With r2SCAN meta-GGA, we obtain for orthorhombic La3Ni2Rh2Ge4 (space group Immm, orthorhombic) a La 5d electron count per atom (filled states) of 2.1, a centre of gravity of the occupied La 5d states with respect to the Fermi energy of -2.47 eV, a La 4f electron count per atom (filled states) of 0.2, a centre of gravity of the occupied La 4f states with respect to the Fermi energy of -1.65 eV, a Rh 4d electron count per atom (filled states) of 8.3 and a centre of gravity of the occupied Rh 4d states with respect to the Fermi energy of -2.89 eV.

Calculations on monoclinic La3FeAg (space group C2/m, monoclinic) with r2SCAN meta-GGA yield an Ag 4d electron count per atom (filled states) of 9.7 and a centre of gravity of the occupied Ag 4d states with respect to the Fermi energy of -5.20 eV.

With r2SCAN meta-GGA, we obtain for Tl4P2O7 (space group C2/c) an O 2p electron count per atom (filled states) of 5.0 and an occupied O 2p band centre relative to the VBM of -2.87 eV.

With r2SCAN+rVV10, we obtain for NH4CdCl3 (space group Pnma) a N 2p electron count per atom (filled states) of 4.2, an occupied N 2p band centre relative to the VBM of -7.20 eV, a H 1s electron count per atom (filled states) of 0.5, an occupied H 1s band centre relative to the VBM of -7.20 eV, a Cd 4d electron count per atom (filled states) of 10 and an occupied Cd 4d band centre relative to the VBM of -6.31 eV.

Calculations on hexagonal TiZn15 (space group P-6m2, hexagonal) with r2SCAN meta-GGA yield a Ti 3d electron count per atom (filled states) of 3.6, a centre of gravity of the occupied Ti 3d states with respect to the Fermi energy of -1.50 eV, a Zn 3d electron count per atom (filled states) of 10 and a centre of gravity of the occupied Zn 3d states with respect to the Fermi energy of -8.02 eV.

With r2SCAN+rVV10, we obtain for In2GaTe4 (space group I-42m) an In 5s electron count per atom (filled states) of 1.3, a centre of gravity of the occupied In 5s states with respect to the Fermi energy of -6.08 eV, an In 5p electron count per atom (filled states) of 1.6, a Ga 4s electron count per atom (filled states) of 1.2, a centre of gravity of the occupied Ga 4s states with respect to the Fermi energy of -8.03 eV and a Ga 4p electron count per atom (filled states) of 1.9.

With r2SCAN meta-GGA, we obtain for tetragonal YIrP (space group I4_1md, tetragonal) an Y 4d electron count per atom (filled states) of 2.0, a centre of gravity of the occupied Y 4d states with respect to the Fermi energy of -3.05 eV, an Ir 5d electron count per atom (filled states) of 8.1, a centre of gravity of the occupied Ir 5d states with respect to the Fermi energy of -3.07 eV, a P 3p electron count per atom (filled states) of 3.7 and a centre of gravity of the occupied P 3p states with respect to the Fermi energy of -4.48 eV.

Calculations on YSc2Ag2 (space group Cmcm) with r2SCAN meta-GGA yield an Y 4d electron count per atom (filled states) of 2.2, a centre of gravity of the occupied Y 4d states with respect to the Fermi energy of -1.64 eV, a Sc 3d electron count per atom (filled states) of 1.8, a centre of gravity of the occupied Sc 3d states with respect to the Fermi energy of -1.16 eV, an Ag 4d electron count per atom (filled states) of 9.7 and a centre of gravity of the occupied Ag 4d states with respect to the Fermi energy of -5.29 eV.

Calculations on monoclinic CaPtInSn (space group C2/m, monoclinic) with r2SCAN meta-GGA yield a Pt 5d electron count per atom (filled states) of 9.1, a centre of gravity of the occupied Pt 5d states with respect to the Fermi energy of -3.57 eV, an In 5s electron count per atom (filled states) of 1.2, a centre of gravity of the occupied In 5s states with respect to the Fermi energy of -5.90 eV, an In 5p electron count per atom (filled states) of 2.4 and a centre of gravity of the occupied In 5p states with respect to the Fermi energy of -2.99 eV.

Calculations on monoclinic BaSrGeO4 (space group P2_1/m, monoclinic) with r2SCAN meta-GGA yield a Ba 5p electron count per atom (filled states) of 5.9, an occupied Ba 5p band centre relative to the VBM of -10.46 eV, a Ge 4s electron count per atom (filled states) of 0.5, an occupied Ge 4s band centre relative to the VBM of -5.81 eV, a Ge 4p electron count per atom (filled states) of 1.0 and an occupied Ge 4p band centre relative to the VBM of -3.04 eV.

Calculations on monoclinic V4CTe5 (space group C2/m, monoclinic) with r2SCAN+rVV10 yield a V 3d electron count per atom (filled states) of 3.9, a centre of gravity of the occupied V 3d states with respect to the Fermi energy of -2.22 eV, a C 2p electron count per atom (filled states) of 3.4, a centre of gravity of the occupied C 2p states with respect to the Fermi energy of -4.25 eV, a Te 5s electron count per atom (filled states) of 1.8 and a centre of gravity of the occupied Te 5s states with respect to the Fermi energy of -11.47 eV.

With r2SCAN meta-GGA, we obtain for LaY2Fe (space group Pnma) a Fe 3d electron count per atom (filled states) of 6.8 and a centre of gravity of the occupied Fe 3d states with respect to the Fermi energy of -1.91 eV.

Calculations on monoclinic RbSnF5 (space group C2/c, monoclinic) with r2SCAN meta-GGA yield a Rb 4p electron count per atom (filled states) of 6.0, an occupied Rb 4p band centre relative to the VBM of -6.07 eV, a Sn 5s electron count per atom (filled states) of 0.5, an occupied Sn 5s band centre relative to the VBM of -5.24 eV, a Sn 5p electron count per atom (filled states) of 0.6 and an occupied Sn 5p band centre relative to the VBM of -2.78 eV.

With r2SCAN meta-GGA, we obtain for tetragonal DyPt2Ge2 (space group P4/nmm, tetragonal) a Ge 4p electron count per atom (filled states) of 2.9 and a centre of gravity of the occupied Ge 4p states with respect to the Fermi energy of -4.25 eV.

Calculations on La4Ru2Ag3 (space group C2/c) with r2SCAN meta-GGA yield an Ag 4d electron count per atom (filled states) of 9.8 and a centre of gravity of the occupied Ag 4d states with respect to the Fermi energy of -4.98 eV.

Calculations on cubic LiCu3MnS4 (space group P-43m, cubic) with r2SCAN meta-GGA yield a Cu 3d electron count per atom (filled states) of 9.6, a centre of gravity of the occupied Cu 3d states with respect to the Fermi energy of -2.44 eV, a Mn 3d electron count per atom (filled states) of 5.5, a centre of gravity of the occupied Mn 3d states with respect to the Fermi energy of -2.96 eV, a S 3p electron count per atom (filled states) of 4.9 and a centre of gravity of the occupied S 3p states with respect to the Fermi energy of -3.83 eV.